[r2SCAN meta-GGA] La2Ni4Ge3Sb (space group P-4m2): quadrupole coupling size (Sb) = 266 MHz, highest NQR line (Sb) = 79.7 MHz
[r2SCAN+U+rVV10] Mn(NH3)2F2 (space group C2/m): calculated band gap = 3.21 eV